With transition-state theory on RPBE with r2SCAN+rVV10's prefactor, we obtain for a single In adatom at a close-packed step of Al(100) (remark: the same calculation in r2SCAN+rVV10 missed its lab check on barriers; the prefactor is assumed, and may be tenfold off) an exchange rate per path for step descent at 25 °C of 0.15 s⁻¹, an exchange rate per path for step descent at 100 °C of 63 s⁻¹, an exchange rate per path for step descent at 250 °C of 63000 s⁻¹ and an exchange rate per path for step descent at 400 °C of 2.9e+06 s⁻¹.
Calculations on a single Pt adatom at an A step (with a square microfacet) of Au(111) with transition-state theory on PBEsol with r2SCAN+rVV10's prefactor (remark: the same calculation in r2SCAN+rVV10 missed its lab check on barriers; the prefactor is assumed, and may be tenfold off; only a scale, as the barrier is under 3 kT) yield an exchange rate per path for step descent at 25 °C of 3e+11 s⁻¹, an exchange rate per path for step descent at 100 °C of 4.2e+11 s⁻¹, an exchange rate per path for step descent at 250 °C of 6.2e+11 s⁻¹ and an exchange rate per path for step descent at 400 °C of 7.7e+11 s⁻¹.